Crystal; Space group; System; Functional; Remark; Result
orthorhombic HfTi₂N₃ (001); Immm; 13.9 Å thin film; PET-MAD-S 1.6 (machine-learned potential); -; specific surface energy 3.03 J/m²
CaLaCd2; Fm-3m; (110) surface, 8.1 Å film; DFT (PBE); -; average DOS within approximately ±0.2 eV of the Fermi level 1.014 states/eV per atom
monoclinic ZnGeCl₆; C2; -; PBEsol+D3; doubtful; electron band mass 1.20 m0
tetragonal RuCuAl₄; P4/mmm; neutral vacant copper site, 24-atom supercell, elemental reference states; DFT (PBEsol); -; formation enthalpy 1.10 eV